Formula	Space group	Case	expt.	Theory	Remark	Result
orthorhombic SiS2	-	-	-	PBEsol0	-	theoretical band gap 4.40 eV
MgInSe2I	P2/m, #10	-	-	PET-MAD-S 1.6 (machine-learned potential)	-	formation energy -0.81 eV/atom
palladium cobalt silicide (PdCo3Si4)	R3, #146	-	-	GFN1-xTB (tight binding)	-	volume 12.3 Å³/atom
T1-phase NaNbO3	-	under biaxial strain of -1.5% in the (001) plane	unstrained NaNbO3 (orthorhombic, Pbcm): density = 4.55 g/cm³	GGA-PBEsol	-	lattice constant a 7.605 Å; lattice constant b 7.689 Å; lattice constant c 7.868 Å; density 4.732 g/cm³; mean distance to the nearest neighbour 2.057 Å; shortest distance from Na to its first shell of neighbours 2.342 Å
calcium manganese arsenide (Ca2Mn6As5)	I4/mmm, #139	-	-	GGA-PBE	-	formation energy -0.41 eV/atom
Ti3CN2	C2/m, #12	-	-	PET-OMat-S (machine-learned potential)	-	formation energy -1.51 eV/atom
Zr2P	P-62m	-	-	RPBE	-	formation energy -1.04 eV/atom
CsCl-type MgAu	-	-	-	GGA-PBE	-	density of states within about 0.2 eV of the Fermi level 0.280 states/eV per atom; mean Fermi velocity 12.99 10⁵ m/s; shear modulus (Hill average) 30.55 GPa; Young's modulus (Hill average) 81.58 GPa; elastic constant C11 102.0 GPa; elastic constant C12 72.83 GPa
Sn2GeSiO8	I-4, #82	-	-	GGA-PBEsol	-	static dielectric constant 18.8
wurtzite AlP	P6_3mc, #186	-	-	GFN1-xTB (tight binding)	-	volume 21.5 Å³/atom
bcc Ru	-	-	-	AM05	doubtful: the cell is unstable against strain in DFT	elastic constant C11 60.73 GPa; elastic constant C12 447.1 GPa; elastic constant C44 197.9 GPa
cadmium mercury zinc sulfide (CdHgZn2S4)	P3m1, #156	under biaxial strain of -1.2% in the (0001) plane	-	Stillinger-Weber (force field)	-	volume 21.9 Å³/atom
ordered Hg0.5Cd0.5S	P4/mmm, #123	-	-	GGA-PBEsol	-	density of states within about 0.2 eV of the Fermi level 0.267 states/eV per atom; mean Fermi velocity 5.370 10⁵ m/s
calcium silver arsenide (CaAgAs)	P6_3/mmc, #194	-	-	MACE-MPA-0 (machine-learned potential)	-	lowest optical phonon at the zone centre (negative if imaginary) -46.10 cm⁻¹
ZrSi2C3	P3m1, #156	cell parameters taken from TiSi2C3	-	GGA-PBE	-	mean distance to the nearest neighbour 1.903 Å; mean distance from the Zr site to its 4 nearest neighbours 2.077 Å
hafnium vanadium carbide (Hf2VC3)	C2/m, #12	+2% [010] uniaxial strain, lateral dimensions fixed	-	GGA-PBE	-	density of states within about 0.4 eV of the Fermi level 0.387 states/eV per atom; uniaxial stress, positive in tension 9.149 GPa